Crystal & Space group & Theory & Result \\
\hline
orthorhombic BaCuGa2Si & Imm2 & DFT-r2SCAN & ε1 at 633 nm 8.5; dielectric loss factor ε″ at 633 nm wavelength 19 \\
Cu2Co3Mn3O16 & Cm & r²SCAN+U & net spin moment 0.00 Bohr magnetons per atom \\
tetragonal FeNiPt6 & P4/mmm & DFT-r2SCAN & interband ε2 at 3 eV 13; interband ε2 at 5 eV 5.1 \\
triclinic C9H19Cl2N3O5Pt & P-1 & r²SCAN+rVV10 & calculated Eg^dir 2.83 eV; calculated band gap with SOC 2.82 eV \\
hexagonal Hf5NiSn3 & P6_3/mcm & DFT-r2SCAN & unscreened free-carrier plasma energy ħω_p 3.09 eV; smallest principal Drude plasma energy ħω_p 2.23 eV; percentage of solar radiation absorbed by an opaque slab 47 %; daylight transmittance of a 10 nm film 26 %; ⟨ε2^inter⟩ (800–2500 nm) 30 \\
tetragonal TiPt12Zn3 & P4/mmm & DFT-r2SCAN & ε1 at 633 nm -6.3; dielectric loss factor ε″ at 633 nm wavelength 39 \\
cubic Eu2FeH6 & Fm-3m & DFT-r2SCAN & CBM effective mass 1.80 m_0 \\
orthorhombic Y2AuGe & Amm2 & DFT-r2SCAN & total DOS at the Fermi energy calculated with SOC 0.31 per eV per atom \\
triclinic CaFe2(SeO3)4 & P1 & r²SCAN+U & net spin moment 0.00 Bohr magnetons per atom \\
rhombohedral Cu2Cr3SbS8 & R-3m & DFT-r2SCAN & incompressibility 93 GPa \\
monoclinic La5Ti2O12 & C2/m & DFT-HSE06 & max. abs. magnetic moment per O atom (within atomic spheres) 0.17 μB \\
triclinic AuGaTe2 & P1 & r²SCAN+rVV10 & E_above_hull 66 meV per atom; cohesive energy of the solid 3.16 eV per atom; calculated density 7.38 g/cm3; E_form (SOC) -0.186 eV per atom \\
C20H12MnN2O4 & C2/c & r²SCAN+rVV10 & paramagnetic Curie temperature θp -63 K \\
monoclinic NiRh5Ga6 & C2/m & DFT-r2SCAN & Bader volume averaged over Ni sites 12.2 Å³; Bader volume averaged over Rh sites 16.3 Å³; Bader volume averaged over Ga sites 11.1 Å³ \\
Zr2CS MAX phase & P63/mmc & DFT-r2SCAN & resistivity–mean free path product along the worst axis 46.6 ×10⁻¹⁶ Ω m² \\
tetragonal CaAuBi2 & I4/mmm & r²SCAN+rVV10 & Ca-site Vzz -0.15 ×10²¹ V/m²; EFG asymmetry parameter η at the Ca site 0.00; Ca NQCC (absolute value) 0.149 MHz; highest NQR transition frequency for Ca 0.032 MHz \\